First-principles data

We ran PBEsol on Br on As's site in zinc-blende InAs (space group F-43m) (charge +2) (remark: the host's gap nearly or wholly closes in this functional) and found that its spring constant along the Br–In axis for each of the 4 nearest In atoms is 0.4 eV/Å².